Computed values

formula  symmetry  functional  result
CaGeS2  Pmc2_1, #26  r2SCAN  largest squared electromechanical coupling factor for thickness-shear vibration 8.1 %; highest transverse thin-film piezoelectric coefficient e31,f 0.98 C m⁻²
CrNb3(PO4)6  R3  r2SCAN+U and HSE06  largest squared electromechanical coupling factor for thickness-shear vibration 0.3 %; highest transverse thin-film piezoelectric coefficient e31,f 0.15 C m⁻²; max. energy harvesting FoM 0.23 GPa
AlZnSbTe  R3m, #160  r2SCAN+rVV10 and r2SCAN  largest squared electromechanical coupling factor for thickness-shear vibration 0.2 %; highest transverse thin-film piezoelectric coefficient e31,f 0.11 C m⁻²; max. energy harvesting FoM 0.1 GPa
calcium lanthanum tantalum oxide Ca2LaTaO6  Pc, #7  r2SCAN  largest squared electromechanical coupling factor for thickness-shear vibration 1.6 %; highest transverse thin-film piezoelectric coefficient e31,f 1.08 C m⁻²; max. energy harvesting FoM 3.6 GPa